Calculated properties

formula; space group; functional; ΔH_f [eV/atom]; lab value
LiNbO3-type zinc metatitanate; R3c, no. 161; hybrid DFT (HSE06); -2.50; ZnTiO3 (R-3): formation enthalpy = -309.1 kcal/mol (298 K)
L21 ScCu2In; -; DFT (r2SCAN); -0.36; -
rhombohedral ScTi2N2; R-3m, no. 166; DFT (r2SCAN); -1.70; -
monoclinic Ca4SiN4; P21/c, no. 14; DFT (r2SCAN); -1.26; -